First-principles data

Bi2Te3 (bismuth telluride), freestanding sheet by PBE0@PBE -> IP 5.95 eV
PtZrSnSe6 (platinum zirconium tin selenide), freestanding sheet by DFT-LDA -> IP 5.81 eV
ordered BaSn0.5Ge0.5Te2, freestanding sheet by DFT-LDA (remark: doubtful) -> IP 3.85 eV
AgP2BiTe6, freestanding sheet by revPBE+D3(BJ) (remark: doubtful) -> IP 4.41 eV
BiTeCl, freestanding sheet, +0.8% uniaxial strain along a shortest lattice vector by PBE+D3 (remark: doubtful) -> IP 6.01 eV
SbAsN2, sheet, +2.25% biaxial strain in its plane by LAK -> IP 5.07 eV
SnS2 (tin sulfide), freestanding sheet, +3% biaxial strain in its plane by PW91 -> IP 6.95 eV
InTe (indium telluride), freestanding sheet, +1% uniaxial strain in its plane, at right angles to a shortest lattice vector by HSE06@PBE -> IP 5.76 eV
PtSe2 (platinum selenide), freestanding sheet by HSE06 hybrid DFT -> IP 6.15 eV
ZrTiS2Se2, sheet, +0.5% uniaxial strain along a shortest lattice vector by r2SCAN meta-GGA -> IP 5.89 eV
PbO, sheet by rev-vdW-DF2 -> IP 4.72 eV
ZrMo2O8, sheet, +3.2% uniaxial strain in its plane, at right angles to a shortest lattice vector by HSEsol -> IP 9.97 eV
GaTe (gallium telluride), freestanding sheet, +0.75% biaxial strain in its plane by DFT-LDA -> IP 5.49 eV
Hg2CrO4 (mercury chromium oxide), freestanding sheet by AM05 (remark: doubtful: it relaxed to a cell whose proportions differ from the given one's by over 8%) -> IP 6.73 eV
Ge2PBr, freestanding sheet, -1.2% uniaxial strain along a shortest lattice vector by SCAN -> IP 5.70 eV
Si3C5, freestanding sheet, -1.6% biaxial strain in its plane by DFT (PBE) (remark: doubtful) -> IP 4.71 eV
MoO3 (molybdenum oxide), freestanding sheet, +3% biaxial strain in its plane by PBE0@PBE -> IP 10.15 eV
Zn2NBr, sheet by PBEsol+SOC -> IP 4.34 eV
MoS2 (molybdenum sulfide), freestanding sheet by HSE06@PBE -> IP 6.08 eV
Sb2S3, freestanding sheet, +2% biaxial strain in its plane by r²SCAN+D4 -> IP 6.32 eV
As2Se3, freestanding sheet by PBE0@PBE -> IP 5.89 eV
BiSbSe3, sheet by HSE06@PBE -> IP 5.92 eV
ordered Hf0.5Zr0.5SSe, freestanding sheet, +1% biaxial strain in its plane by optB88-vdW (remark: doubtful) -> IP 6.19 eV
AsNbS4, freestanding sheet by DFT (PBE) (remark: doubtful) -> IP 6.01 eV